First-principles data

| compound | symmetry | system | functional | remark | result | experiment |
|---|---|---|---|---|---|---|
| 4H-zinc(II) sulfide | - | biaxially strained by +1.5% in the (0001) plane | DFT (PBEsol) | - | hole mass (harmonic mean over directions) 0.389 m_e; energy relative to the unstrained cell 3.888 meV/atom; mean in-plane stress, positive in tension 2.274 GPa | unstrained ZnS (wurtzite, P63mc): hole mass 0.6 m_e |
| rhombohedral Al4As3Sb | R3m | 8 GPa | DFT (PBEsol) | - | hole mass (harmonic mean over directions) 0.268 m_e | - |
| orthorhombic InB2N3 | Amm2 | - | rev-vdW-DF2 | doubtful: the gap is so narrow that the bands may be inverted | hole mass (harmonic mean over directions) 0.574 m_e | - |
| 2H-CuInO2 | P63/mmc | - | AM05 | - | hole mass (harmonic mean over directions) 2.601 m_e | - |
| tetragonal cesium cobalt bromide (Cs3CoBr5) | I4/mcm | - | DFT (LDA) | - | hole mass (harmonic mean over directions) 5.753 m_e; largest spin moment on one atom 2.393 μB | - |
| trigonal ScBN2 | P3m1 | - | DFT (PBE) | - | hole mass (harmonic mean over directions) 1.138 m_e | - |
| NaMnF3 | Pm-3m | - | TPSS | doubtful | hole mass (harmonic mean over directions) 2.879 m_e | - |
| orthorhombic lanthanum iron lutetium oxide (LaFeLu2O6) | Amm2 | - | PW91 | doubtful | hole mass (harmonic mean over directions) 2.424 m_e | - |